Calculated properties

Calculations on GeSb₄SiZn₂ (space group I4̄) with r2SCAN+rVV10 yield a low-frequency dielectric constant of 16.8. Calculations on Br₆GePbRb₂ (space group Pc) with r2SCAN yield a low-frequency dielectric constant of 15.8.